Computed values

Compound  Symmetry  Method  Bulk modulus [GPa]
OsSbTe  P2₁/c  r2SCAN+rVV10  132
Ir2OsO6  P42/mnm  PBEsol  301
Mg3B6C8  C2/c  r2SCAN  153
Y₂Mn₄C₅  C2/m  r2SCAN  140